First-principles data

DFT (PBEsol) gives Mn3PtAs (space group P-4m2) a volume per atom of 18 Å³ per atom.
r2SCAN+SOC predicts that La₃SbBi₂ (space group P3̄m1) has a volume per atom of 36 Å³ per atom.